Simulation summary

formula & space group & case & functional & remark & result \\
\hline
MgPb6S7(100) & #12 & slab thickness = 12.9 Å & optB86b-vdW & doubtful: it includes the strain energy of another functional's geometry & surface energy 0.45 J/m^2 \\
GaAl2P3(110) & #36 & slab thickness = 7.6 Å & HSE06 hybrid DFT & - & ionization energy 6.23 eV \\
Sc2PBi & R3m & neutral Sc vacancy (site 1 of 2), 28-atom cell, from the pure elements & r2SCAN meta-GGA & - & E_form 3.13 eV \\
NbRhAl2(110) & #123 & slab thickness = 4.1 Å & r²SCAN+D3(BJ)-ATM & - & surface energy 2.10 J/m^2 \\
Ta3Sn & Pm-3n & Cd substituting for Sn, 1 in 8 & MS0 & - & density of states within about 0.4 eV of the Fermi energy 1.018 states/eV per atom \\
W3CoNiAl3 & #190 & - & DFT (PBEsol) & - & density of states within about 0.4 eV of the Fermi energy 0.778 states/eV per atom; energy relative to the composition-weighted average of W3Co2Al3 and W3Ni2Al3 in their P-62m forms 3.510 meV/atom \\
ErTiGe & - & (001) thin film, thickness ~8 Å, Gd replacing the outermost Er atoms & LDA (VWN) & - & magnetic moment 2.30 μB/atom \\
K2LiGaAs2(110) & #64 & slab thickness = 9.6 Å & GAM & doubtful: it includes the strain energy of another functional's geometry & surface energy 0.31 J/m^2 \\
Zr2TiSi2(100) & #127 & slab thickness = 3.4 Å & GAM & - & WF 3.52 eV \\
Ir2NiO6 & P42/mnm & (100) surface, 8.9 Å film & DFT (PBEsol) & - & magnetic moment 0.02 μB/atom \\
Sn3As2Se6 & #147 & substitutional Pb on the Sn site (Pb_Sn) (6-fold site), 1 out of 9 & rev-vdW-DF2 & - & substitution energy -0.28 eV \\
Pt2Pd2Ni5 & C2/m & (100) surface, 10.4 Å film & MACE-MPA-0 (machine-learned potential) & - & surface energy 2.01 J/m^2 \\